Simulation summary

According to SevenNet-l3i5 (machine-learned potential), Ce2LiCuO2S2 (P21/m, monoclinic) has a lowest q = 0 optical phonon frequency ν_opt (minus sign if imaginary) of 60.69 cm^-1. At the HSE06+D3 level, C2H6Cl5SeTa (Cmc21, orthorhombic) (-1% biaxial strain in the (001) plane) (remark: doubtful) shows a conduction-band effective mass of 4.89 m_0. At the r2SCAN level, Ti3Rh6SnGe2 (Immm, orthorhombic) shows a cell volume per atom of 14.6 A^3/atom. According to LDA, ZrHg2Sb (I-4m2, tetragonal) has a mean density of states in a window of roughly ±0.2 eV centred on EF of 0.524 states/eV per atom and a ⟨vF⟩ of 4.419 10⁵ m/s. According to rev-vdW-DF2, Ge3Bi2Se6 (R3m, rhombohedral) (at 0.5 GPa) has a cell volume per atom of 25.4 A^3/atom. At the PET-MAD-S 1.6 (machine-learned potential) level, Zr2TiBi (Cmcm, orthorhombic) (remark: doubtful: it relaxed to a cell whose proportions differ from the given one's by over 8%) shows a cell volume per atom of 23.0 A^3/atom. According to r2SCAN, Fe5Co6Ga (Cmmm, orthorhombic) (+2.25% shear strain between [001] and [010]) has a net magnetic moment μ of 2.07 Bohr magnetons per atom. According to LDA, MgSn2Zn3O6 (P4mm, tetragonal) has a cell volume per atom of 14.2 A^3/atom. At the r²SCAN-L level, Nb6AgPd3 (Amm2, orthorhombic) shows a mean density of states in a window of roughly ±0.2 eV centred on EF of 0.767 states/eV per atom. At the r²SCANh level, α-Bi2SeO5 (Aem2, orthorhombic) shows a theoretical Eg^dir of 4.047 eV. According to SevenNet-0 (machine-learned potential), Hf2Nb3WN6 (Amm2, orthorhombic) has a formation energy of -1.09 eV per atom. At the r2SCAN level, Ge3SeTe2 (Pmmn, orthorhombic) shows a theoretical bandgap energy of 0.38 eV.